Calculated properties

clean Si(001)-2×1 with +3.0% in-plane biaxial strain, reaction SiH4(g) → SiH3* + H* (dissociative adsorption) at the two atoms of one dimer (bare Si and bare Si), 2.51 nm² simulation cell | r2SCAN+rVV10 | ZPE correction to the activation barrier, relative to the adsorbed state: -0.02 eV | change in the transition-state energy on including ZPE, versus separated reactants: 0.02 eV | ZPE contribution to the adsorption energy of the precursor state before reaction: 0.04 eV | zero-point vibrational contribution to the energy of reaction, with the separated reactants as the zero of energy and the product as the final state: 0.06 eV